Calculated properties

When SiCl4 on Ir(111) bearing a (2×2) quarter layer of O at fcc sites (associative (non-dissociative) adsorption at 0.98 nm⁻²) is calculated with rev-vdW-DF2 (remark: at best metastable, as a reacted form is lower in r2SCAN+rVV10), the shortest bond from adsorbate Cl to surface Ir is 2.80 Å.